{"formula": "amorphous multicomponent oxide with In, Ga and Zn cations in a mole ratio of 2:1:1", "case": "O atom (bonded to 2 In, 1 Ga and 1 Zn; 2.99 Å from the defect) at interstitial H (charge +1; as a hydroxyl; nearest metals Ga at 2.5 Å, Zn at 2.6 Å, In at 2.7 Å, Zn at 2.8 Å and In at 3.0 Å)", "xc": "LAK on r2SCAN geometries", "remark": "such values missed their lab check; a learned potential made the glass; includes a lasting rearrangement of the glass", "oxygen-17 quadrupolar coupling C_Q [MHz]": 2.15}
{"formula": "single Ge-for-Ir substitution 0.6 Å under the terminating Si plane of IrSi(011)", "case": "b < a < c setting, Ge relaxes off-site", "xc": "rev-vdW-DF2", "remark": "this method missed its lab check on pure metals; metastable, as the impurity lies lower away from the site", "ΔE_sub (Ge from Ge(s), Ir to Ir(s)) [eV]": 0.53}
{"formula": "ZrCl4 adsorbed on a free sheet of graphene", "case": "coverage 0.77 per nm², intact", "xc": "RPBE-D3//r2SCAN+rVV10", "remark": "not checked against measurements", "binding energy to the surface (negative if bound) [eV]": -0.42}
{"formula": "Ga-substitutional Zn in freestanding ML GaSe", "xc": "r2SCAN+rVV10", "remark": "not checked against measurements", "formation energy when neutral (from hcp Zn and solid Ga) [eV]": 0.94}
{"formula": "an O vacancy holding one H in amorphous InGaZnO4 of low density (4.75 g/cm³)", "case": "24 sampled sites that can trap electrons, Fermi level at the conduction band minimum", "xc": "DFT (r2SCAN)", "remark": "a learned potential made the glass; not checked against measurements", "share of sites most stable in charge state +1 [%]": 100}
{"formula": "reaction Ni(dmap)2* + H* → Ni(dmap)* + Hdmap* on Al/Ni-terminated NiAl(110)", "case": "Hdmap: 1-dimethylamino-2-propanol, dmap: 1-dimethylamino-2-propoxide", "xc": "optB88-vdW//rev-vdW-DF2", "remark": "this method puts whole depositions too far uphill", "energy of reaction with all species adsorbed separately [eV]": -0.51}
{"formula": "SiH2Cl + F⁻ channel of DEA to gaseous SiH2FCl", "xc": "r2SCAN-D4//ωB97X-D3(BJ)", "remark": "not checked against measurements", "thermochemical onset at 0 K [eV]": 3.13}
{"formula": "Al/Nb-terminated D022 Al3Nb(001) with a flat, clean surface", "case": "minimal surface repeat unit", "xc": "PBEsol + Boltzmann transport", "remark": "the same calculation in r2SCAN missed its lab check on pure metals", "1 - p (0 for a specular surface)": 0.014, "excess resistivity × film thickness per surface, thick-film limit [μΩ cm nm]": 1.51, "non-specularity 1 − p of electron scattering, unrelaxed geometry (0 if specular)": 0.023, "resistivity size-effect coefficient per surface, Δρ × t, thick-film limit, diffuse limit (p = 0) [μΩ cm nm]": 109.24}
{"formula": "slab model of the monoclinic ZrO2 (001) surface (P21/c, free-standing, 6 cation layers)", "case": "adsorbate density 3 H2O/27 Å² on each face", "xc": "one-shot HSE06 on r2SCAN+rVV10 orbitals and geometries", "remark": "this method missed its lab check; some molecules are loosely bound and turn easily; sensitive to the arrangement of H; the k-mesh can miss a band edge", "bulk-referenced ionization potential on the side with the higher vacuum level [eV]": 7.83, "ionization energy from the bulk VBM at the surface with the lower vacuum level [eV]": 6.86}
{"formula": "Si0.5Ge0.5(100)-(2×1), with one H on each dimer atom versus amorphous SiO2 with 4.1 OH per nm²", "case": "initial uptake of tricarbonyl(trimethylenemethane)ruthenium with no inhibitor, precursor at 10 Pa", "xc": "transition-state theory on optB88-vdW//r2SCAN+rVV10 (no better than guessing on published processes)", "remark": "r2SCAN+rVV10 missed its lab check on sticking probabilities; first steps on ideal surfaces, not a film's selectivity; one patch of a glass that a learned potential made; the reference surface relaxed to a lower form; the slab has a lower form; this approach missed its lab check on selectivity; uptake on H-terminated SiGe is rough", "log10 of the uptake rate on H-terminated SiGe over that on SiO2 (150 °C)": -11.3}
{"formula": "Si(100)-(2×1) with two H per dimer, one on each dimer atom", "case": "reaction Si-H* + MoOF4 → Si-(MoOF4·H)*, surface cell area 1.18 nm²", "xc": "rev-vdW-DF2//r2SCAN+rVV10", "remark": "not checked against measurements", "reaction energy to the adsorbed products, relative to the separated reactants [eV]": 0.08}
{"formula": "monoclinic HfO2", "case": "nearest-neighbor Ti_Hf–N_i pair, lowest-energy configuration for each charge state", "xc": "DFT (r2SCAN)", "remark": "not checked against measurements", "(+1/-1) defect level above the top of the valence band [eV]": 1.88, "rate of change with pressure of ET − EV for the (+1/-1) level [meV/GPa]": 25, "pressure derivative of the (+1/-1) level depth below the conduction-band minimum [meV/GPa]": -20}
{"formula": "methyl-functionalized amorphous SiO2 (model of SiOCH) with 2.8 Si-CH3/nm² and 1.4 OH/nm²", "case": "BCl3 adsorbed, A = 1.45 nm², P = 10 Pa", "xc": "transition-state theory on optB88-vdW//r2SCAN+rVV10", "remark": "not checked against measurements; one patch of a glass that a learned potential made; the slab may have a lower form", "log10 θeq of the intact molecule at 250 °C, neglecting reactions": -9.2}
{"formula": "aqueous half-reaction [Cu(N2H4)(H2O)5]²⁺ + e⁻ ⇌ [Cu(N2H4)(H2O)2]⁺ + 3 H2O", "case": "ligand, in any protonation state: hydrazine", "xc": "LC-ωPBE-D3(BJ)/SMD//B3LYP-D4 with no outer waters and a literature proton hydration energy", "remark": "the same calculation in ωB97M-V/SMD missed its lab check; the method's mean absolute error on like measurements is 0.44 V", "E° vs SHE [V]": 0.72}
{"formula": "cleavage of the Si–N bond in the silicon nitride model cluster SiF3-N(SiH3)2 by aqueous HF2⁻ in the presence of NH4⁺", "case": "associative mechanism, 3 additional explicit waters, preformed etchant complex at 1 mol/L", "xc": "LC-ωPBE-D3(BJ)/SMD//B3LYP-D4", "remark": "this method missed its lab check; rough, as its top isn't a saddle; ωB97M-V's Si-N barriers are far below those from measured etch rates", "maximum Gibbs energy rise from the reactants or any minimum to a later transition state at 25 °C [kJ/mol]": 33.0, "log10(k_Eyring/s⁻¹) per bond at 25 °C with 1 mol/L pre-associated etchant": 7.0}
{"formula": "Si vacancy near the interface of SiO2 on 4H-SiC(11-20)", "case": "4H-SiC region, 3.8 Å from interface no. 2, 4 C in the site's first coordination shell", "xc": "hybrid DFT (HSE06)", "remark": "one site in one model; the defect moves or rebonds away from this site", "total spin magnetic moment (q = +2) [μB]": 0.00, "R_min(C-C) across the vacancy (charge +2) [angstrom]": 1.51}